Computed values

compound  space group  system  functional  result
GeAsSe  P-3m1, #164  (0001) surface plane  r2SCAN+rVV10  E_surf 0.15 J/m2
GeTe  P6_3mc, #186  carriers: holes  HSE06 with spin-orbit coupling where it matters, at 300 K  HSE06 density-of-states hole mass mdh 0.56 m_0